Computed values

Q: What does PET-OMat-S (machine-learned potential) give for In5Ga2NSb6 in R3m?
A: The elastic stiffness c11 is -0.67 GPa, the elastic stiffness c12 is 91.01 GPa, the elastic stiffness c13 is 23.51 GPa, the elastic stiffness c33 is 82.88 GPa and the elastic stiffness c44 is 10.95 GPa.

Q: What does PET-OMat-S (machine-learned potential) give for CrNbO₃ in R-3c?
A: The elastic stiffness c11 is 249.8 GPa, the elastic stiffness c12 is 193.9 GPa, the elastic stiffness c13 is 148.4 GPa, the elastic stiffness c33 is 192.8 GPa and the elastic stiffness c44 is 55.43 GPa.

Task: estimate the GGA-PBEsol result for MnRuGe in P6₃/mmc (remark: doubtful: the cell is unstable against strain in DFT).
Answer: elastic stiffness c11 247.0 GPa, elastic stiffness c12 309.0 GPa, elastic stiffness c13 91.50 GPa, elastic stiffness c33 388.4 GPa and elastic stiffness c44 23.15 GPa

Q: What does SevenNet-0 (machine-learned potential) give for Li₂CdSn in F-43m?
A: The elastic stiffness c11 is 30.94 GPa, the elastic stiffness c12 is 33.86 GPa and the elastic stiffness c44 is 15.45 GPa.